According to DFT-PBEsol, Hg4OTe3 (#156) has a formation energy of -0.04 eV/atom.